Computed values

Task: estimate the optB88-vdW//rev-vdW-DF2 result for the reaction Co(tmeda)Cl2(g) + 3 SiH3N(CH3)2(g) → CoSi2(s) + tmeda(g) + 3 CH3NCH2(g) + SiCl2(g) + 6 H2(g) (tmeda: tetramethylethylenediamine) (remark: this method missed its lab check, putting depositions too far uphill).
Answer: electronic reaction energy 3.58 eV, reaction free energy with each gas at 1 bar (200 °C) -1.44 eV, reaction free energy with each gas at 1 bar (300 °C) -2.30 eV and reaction free energy with each gas at 1 bar (400 °C) -3.18 eV

Task: estimate the transition-state theory on HSE06//r2SCAN+rVV10 with r2SCAN+rVV10's prefactor result for a single molybdenum adatom on a bare MgO(100) surface (remark: the same calculation in r2SCAN+rVV10 missed its lab check on barriers; only a scale, as the barrier is under 3 kT).
Answer: rate per path of hopping in the easiest direction (400 °C) 6.9e+10 s⁻¹